Calculated properties

Calculations on Mo substituting for Ni at the Σ3 (111)[1-10] symmetric tilt grain boundary in NiAl with the CsCl structure (0.57 nm² per solute atom) with r²SCAN (remark: not checked against measurements) yield a segregation energy from a substitutional site in bulk NiAl (negative if bound) (most stable site) of -0.27 eV.